{"formula": "Re diffusion along the Σ5 (310)[001] symmetric tilt grain boundary in fcc Ir", "xc": "r2SCAN meta-GGA", "remark": "this method missed its lab check; may depend on the cell's width; not relaxed in its magnetic state", "activation energy in the easiest direction minus the bulk's [eV]": -2.30, "activation energy in the easiest direction minus the bulk's, plus the segregation energy [eV]": -2.56}
{"formula": "grain-boundary diffusion of Ti along the (10-12)[1-210] symmetric tilt boundary of hcp Ru", "xc": "RPBE", "remark": "the same calculation in r2SCAN missed its lab check; may depend on the cell's width", "activation energy in the easiest direction minus the bulk's [eV]": -1.26, "activation energy in the easiest direction minus the bulk's, plus the segregation energy [eV]": -1.63}